According to PBEsol, MnRu4Sn3 (space group I4/mmm) has a longitudinal wave velocity of the polycrystalline aggregate of 5.465 km s⁻¹, a shear sound speed (polycrystalline) of 2.889 km s⁻¹ and a Debye temperature from elastic wave velocities of 386.2 K.

According to SevenNet-0 (machine-learned potential), Cs2RbAgF6 (space group Fm-3m) (remark: doubtful: the cell is unstable against strain in DFT) has a longitudinal wave velocity of the polycrystalline aggregate of 2.906 km s⁻¹, a shear sound speed (polycrystalline) of 1.301 km s⁻¹ and a Debye temperature from elastic wave velocities of 155.4 K.

According to SevenNet-l3i5 (machine-learned potential), L12 Ni3Fe (space group Pm-3m) has a longitudinal wave velocity of the polycrystalline aggregate of 5.977 km s⁻¹, a shear sound speed (polycrystalline) of 3.138 km s⁻¹ and a Debye temperature from elastic wave velocities of 468.8 K. As measured, Ni3Fe (phase not stated) has a Debye temperature of 400 K (calorimetric, approximate value, specific heat).

According to SevenNet-l3i5 (machine-learned potential), MnCu3 (space group Pm-3m) (remark: not the ground state) has a longitudinal wave velocity of the polycrystalline aggregate of 4.753 km s⁻¹, a shear sound speed (polycrystalline) of 2.220 km s⁻¹ and a Debye temperature from elastic wave velocities of 320.1 K.

At the SevenNet-0 (machine-learned potential) level, ordered MgSe0.75S0.25 (space group P-43m) shows a longitudinal wave velocity of the polycrystalline aggregate of 4.961 km s⁻¹, a shear sound speed (polycrystalline) of 2.472 km s⁻¹ and a Debye temperature from elastic wave velocities of 278.8 K.

According to r²SCAN, LaMnTiPb2 (space group I-4m2) (remark: not the ground state; doubtful) has a longitudinal wave velocity of the polycrystalline aggregate of 3.176 km s⁻¹, a shear sound speed (polycrystalline) of 1.403 km s⁻¹ and a Debye temperature from elastic wave velocities of 160.0 K.

According to r²SCAN, Cu2MnHfS4 (space group Fmm2) has a longitudinal wave velocity of the polycrystalline aggregate of 4.465 km s⁻¹, a shear sound speed (polycrystalline) of 1.942 km s⁻¹ and a Debye temperature from elastic wave velocities of 239.8 K.

According to PBEsol, MnFe8Ni3 (space group Pmmm) has a longitudinal wave velocity of the polycrystalline aggregate of 5.911 km s⁻¹, a shear sound speed (polycrystalline) of 2.998 km s⁻¹ and a Debye temperature from elastic wave velocities of 448.1 K.

At the PET-MAD-S 1.6 (machine-learned potential) level, Ir2ZnGa (space group Fm-3m) shows a longitudinal wave velocity of the polycrystalline aggregate of 4.767 km s⁻¹, a shear sound speed (polycrystalline) of 2.573 km s⁻¹ and a Debye temperature from elastic wave velocities of 359.0 K.

At the r²SCAN level, VRu7 (space group Fm-3m) shows a longitudinal wave velocity of the polycrystalline aggregate of 6.837 km s⁻¹, a shear sound speed (polycrystalline) of 3.830 km s⁻¹ and a Debye temperature from elastic wave velocities of 532.9 K.

At the BLYP level, TaZnAl2 (space group P4/mmm) shows a longitudinal wave velocity of the polycrystalline aggregate of 4.939 km s⁻¹, a shear sound speed (polycrystalline) of 2.720 km s⁻¹ and a Debye temperature from elastic wave velocities of 356.4 K.

At the PBEsol level, Y2CoPt (space group P4/mmm) (cell parameters taken from Y2CoNi) shows a longitudinal wave velocity of the polycrystalline aggregate of 4.438 km s⁻¹, a shear sound speed (polycrystalline) of 2.184 km s⁻¹ and a Debye temperature from elastic wave velocities of 277.4 K.

At the PET-OMAD-S (machine-learned potential) level, Al4NP2Sb (space group Ima2) shows a longitudinal wave velocity of the polycrystalline aggregate of 6.284 km s⁻¹, a shear sound speed (polycrystalline) of 3.350 km s⁻¹ and a Debye temperature from elastic wave velocities of 416.0 K.

According to MACE-MPA-0 (machine-learned potential), HfMnIrSn (space group F-43m) has a longitudinal wave velocity of the polycrystalline aggregate of 3.812 km s⁻¹, a shear sound speed (polycrystalline) of 1.623 km s⁻¹ and a Debye temperature from elastic wave velocities of 213.3 K.

According to PBEsol, KPrS2 (space group R-3m) has a longitudinal wave velocity of the polycrystalline aggregate of 4.437 km s⁻¹, a shear sound speed (polycrystalline) of 2.573 km s⁻¹ and a Debye temperature from elastic wave velocities of 284.1 K.

At the r²SCAN level, Ta2FeCu (space group P4/mmm) shows a longitudinal wave velocity of the polycrystalline aggregate of 4.507 km s⁻¹, a shear sound speed (polycrystalline) of 1.946 km s⁻¹ and a Debye temperature from elastic wave velocities of 267.6 K.